Computed values

Task: estimate the DFT-r2SCAN result for O₄SbTa (space group Pnna, orthorhombic).
Answer: nearest neighbours (Ta–O) 1.89 Å and nearest neighbours (Sb–O) 2.02 Å

Task: estimate the DFT-r2SCAN result for rhombohedral Ni3Se2 (space group R32).
Answer: nearest neighbours (Ni–Se) 2.36 Å

Task: estimate the r2SCAN+rVV10 result for Rb2NaP (space group P63/mmc).
Answer: nearest neighbours (Na–P) 3.05 Å and nearest neighbours (Rb–Na) 3.53 Å

Q: What does DFT-r2SCAN give for Ag₆F₁₂Si (space group R-3, rhombohedral)?
A: The nearest neighbours (Si–F) is 1.70 Å and the nearest neighbours (Ag–F) is 2.16 Å.

Task: estimate the DFT-r2SCAN result for Al3BC (space group P63/mmc).
Answer: nearest neighbours (Al–C) 2.00 Å and nearest neighbours (Al–B) 2.19 Å

Q: What does DFT-r2SCAN give for TeO3 (space group Pnma)?
A: The nearest neighbours (Te–O) is 1.91 Å.

Q: What does DFT-r2SCAN give for GeIn₇O₈Pt (space group F-43m, cubic)?
A: The nearest neighbours (Ge–O) is 1.77 Å, the nearest neighbours (In–O) is 2.17 Å and the nearest neighbours (Pt–In) is 2.60 Å.

Q: What does r2SCAN+rVV10 give for NbV3O10 (space group P-4m2)?
A: The nearest neighbours (V–O) is 1.59 Å and the nearest neighbours (Nb–O) is 1.84 Å.

Q: What does DFT-r2SCAN give for N₃ScW (space group R3c, rhombohedral)?
A: The nearest neighbours (W–N) is 1.87 Å and the nearest neighbours (Sc–N) is 2.19 Å.

Task: estimate the DFT-r2SCAN result for CaO₄Y (space group Cm, monoclinic).
Answer: nearest neighbours (O–O) 1.33 Å, nearest neighbours (Y–O) 2.15 Å and nearest neighbours (Ca–O) 2.26 Å

Task: estimate the DFT-r2SCAN result for NaAlO2 (space group Pna21).
Answer: nearest neighbours (Al–O) 1.76 Å and nearest neighbours (Na–O) 2.30 Å

Q: What does DFT-r2SCAN give for Cu₂O₂Se₂Sr₂Zn (space group I4/mmm, tetragonal)?
A: The nearest neighbours (Zn–O) is 2.03 Å, the nearest neighbours (Cu–Se) is 2.51 Å and the nearest neighbours (Sr–O) is 2.59 Å.

Task: estimate the DFT-r2SCAN result for alpha-AgCuO₄P.
Answer: nearest neighbours (P–O) 1.52 Å, nearest neighbours (Cu–O) 1.90 Å and nearest neighbours (Ag–O) 2.33 Å

Task: estimate the r2SCAN+rVV10 result for AuBr₃Rb (space group C2/m, monoclinic).
Answer: nearest neighbours (Au–Br) 2.44 Å and nearest neighbours (Rb–Br) 3.47 Å

Task: estimate the r2SCAN+U result for CaInMo₂O₈ (space group I-4, tetragonal).
Answer: nearest neighbours (Mo–O) 1.78 Å, nearest neighbours (In–O) 2.21 Å and nearest neighbours (Ca–O) 2.35 Å

Q: What does DFT-r2SCAN give for Mg2SnS4 (space group Pnma)?
A: The nearest neighbours (Sn–S) is 2.37 Å and the nearest neighbours (Mg–S) is 2.55 Å.

Task: estimate the DFT-r2SCAN result for H₃ISr₂ (space group P-3m1, trigonal).
Answer: nearest neighbours (Sr–H) 2.46 Å, nearest neighbours (H–H) 2.68 Å and nearest neighbours (Sr–I) 3.47 Å

Q: What does r2SCAN+U give for Ba₄CoO₈Ta (space group Cmmm, orthorhombic)?
A: The nearest neighbours (Co–O) is 1.93 Å, the nearest neighbours (Ta–O) is 1.98 Å and the nearest neighbours (Ba–O) is 2.68 Å.

Task: estimate the DFT-r2SCAN result for Au₁₁LaPd (space group C2/m, monoclinic).
Answer: nearest neighbours (Au–Au) 2.73 Å, nearest neighbours (Pd–Au) 2.76 Å and nearest neighbours (La–Au) 3.27 Å

Q: What does DFT-r2SCAN give for PbReO4Cl (space group Pmn21)?
A: The nearest neighbours (Re–O) is 1.71 Å, the nearest neighbours (Pb–O) is 2.49 Å and the nearest neighbours (Pb–Cl) is 2.82 Å.

Q: What does DFT-r2SCAN give for B₃LaMgO₇ (space group Cmme, orthorhombic)?
A: The nearest neighbours (B–O) is 1.40 Å, the nearest neighbours (Mg–O) is 1.97 Å and the nearest neighbours (La–O) is 2.50 Å.

Task: estimate the r2SCAN+rVV10 result for Se₄TiZr (space group P2/m, monoclinic).
Answer: nearest neighbours (Ti–Se) 2.58 Å and nearest neighbours (Zr–Se) 2.67 Å

Task: estimate the DFT-r2SCAN result for barium cuprate (space group Cmcm, orthorhombic).
Answer: nearest neighbours (Cu–O) 1.87 Å and nearest neighbours (Ba–O) 2.66 Å

Q: What does DFT-r2SCAN give for SrSm2Al2O7 (space group I4/mmm)?
A: The nearest neighbours (Al–O) is 1.86 Å, the nearest neighbours (Sm–O) is 2.32 Å and the nearest neighbours (Sr–O) is 2.62 Å.

Task: estimate the DFT-r2SCAN result for As₃CsZn₄ (space group P4/mmm, tetragonal).
Answer: nearest neighbours (Zn–As) 2.49 Å and nearest neighbours (Cs–As) 3.78 Å

Task: estimate the DFT-r2SCAN result for MnThSe3 (space group Cmcm).
Answer: nearest neighbours (Mn–Se) 2.56 Å and nearest neighbours (Th–Se) 2.94 Å

Q: What does DFT-r2SCAN give for SnTaF7 (space group P21/m)?
A: The nearest neighbours (Ta–F) is 1.88 Å and the nearest neighbours (Sn–F) is 2.19 Å.

Task: estimate the DFT-r2SCAN result for C₂N₄SrZn (space group Cmcm, orthorhombic).
Answer: nearest neighbours (C–N) 1.20 Å, nearest neighbours (Zn–N) 2.01 Å and nearest neighbours (Sr–N) 2.53 Å

Q: What does DFT-r2SCAN give for N₅PY₃ (space group I4/mcm, tetragonal)?
A: The nearest neighbours (P–N) is 1.63 Å and the nearest neighbours (Y–N) is 2.30 Å.

Q: What does DFT-r2SCAN give for bismuth platinate pyrochlore?
A: The nearest neighbours (Pt–O) is 2.03 Å and the nearest neighbours (Bi–O) is 2.26 Å.

Q: What does r2SCAN+rVV10 give for BaHgS₄Sn (space group Ama2, orthorhombic)?
A: The nearest neighbours (Sn–S) is 2.35 Å, the nearest neighbours (Hg–S) is 2.43 Å and the nearest neighbours (Ba–S) is 3.22 Å.

Task: estimate the DFT-r2SCAN result for Bi₅O₁₂Y₃ (space group I-43m, cubic).
Answer: nearest neighbours (Bi–O) 2.07 Å and nearest neighbours (Y–O) 2.27 Å